Calculated properties

tetragonal zirconium dihydride (at 10 GPa) was studied in PBEsol, where its bulk modulus B equals 178 GPa. In the lab, ZrH2 (I4/mmm) at ambient pressure shows a bulk modulus of 125 GPa.